r²SCAN predicts that LaIrSiO (space group No. 129) has a mass density of 9.424 g/cm³, a mean nearest-neighbour distance of 2.086 Å, an a of 4.057 Å, a unit-cell parameter c of 8.035 Å and a d_avg (O site to first-shell neighbours) of 1.744 Å.

LDA gives AlNbO4 (aluminum niobate) (space group No. 13) a calculated direct band gap of 3.368 eV.

r2SCAN+D3(BJ) predicts that ringwoodite (magnesium orthosilicate) has an εs of 7.4. In the lab, Mg2SiO4 (forsterite, Pnma) shows a static permittivity of 6.2 (298 K).

PET-MAD-S 1.6 (machine-learned potential) gives VRuP (space group No. 216) a polycrystalline longitudinal sound velocity of 6.693 km s⁻¹, an isotropic aggregate VS of 3.405 km s⁻¹ and an elastic Debye temperature θD of 461.1 K.

LDA predicts that GaSH (space group No. 187) has a calculated band-gap energy of 0.00 eV.

SG4 gives Y3PtAl3Si2 (space group No. 189) an elastic constant C33 of 208.4 GPa, an elastic constant C44 of 103.1 GPa, a Poisson's ratio (Hill) of 0.224, a polycrystalline longitudinal sound velocity of 5.917 km s⁻¹, an isotropic aggregate VS of 3.527 km s⁻¹ and an elastic Debye temperature θD of 436.5 K.

r²SCAN gives Sc2RuPt (space group No. 123) ((100) in-plane biaxial strain of +3%) a cell volume per atom of 17.7 Å³ per atom.

r²SCAN gives ordered GaP0.25As0.25Sb0.5 (space group No. 160) a cell volume per atom of 25.1 Å³ per atom.

PBEsol gives Y2NiCuC (space group No. 123) an elastic constant C33 of 297.8 GPa, an elastic constant C44 of 36.78 GPa, a direction-averaged Drude plasma frequency of 4.372 eV, an in-plane Drude plasma frequency of 3.774 eV, a c-axis Drude plasma frequency of 5.373 eV and a ⟨ρλ⟩ (orientational average) of 12.00 10⁻¹⁶ Ω m².

HSE06+D3(BJ) predicts that PdNiTe4 (space group No. 10) has a cell volume per atom of 21.9 Å³ per atom.

r²SCAN predicts that WAlO4 (space group No. 65) has a calculated band-gap energy of 0.00 eV.

DD-PBE0+SOC gives Cs4AuBr3 (space group No. 65) a calculated band-gap energy of 5.19 eV.

SevenNet-l3i5 (machine-learned potential) predicts that Sr2CuZnO4 (space group No. 123) has a G_Hill of 30.35 GPa, an E_VRH of 79.08 GPa, an elastic constant C11 of 142.5 GPa, an elastic constant C12 of 39.41 GPa, an elastic constant C13 of 25.22 GPa and an elastic constant C33 of 138.4 GPa.

HSE06 gives TlInCl3 (space group R3) (+1.5% biaxial strain in the (0001) plane) a calculated band-gap energy of 2.78 eV.

r²SCAN gives Zr4NiSn (space group I422) an E_f of -0.33 eV per atom.

r²SCAN predicts that Cs2Li2SeTe (space group P4mm) has a mass density of 4.167 g/cm³, a mean nearest-neighbour distance of 3.080 Å, an a of 4.867 Å, a unit-cell parameter c of 8.180 Å and a mean distance between the lithium site and the 4 closest atoms of 2.808 Å.